MnFeCu$_3$Ni$_3$ (P$\bar{4}$m2) was studied in PET-OMat-S (machine-learned potential), where its compression modulus equals 152 GPa.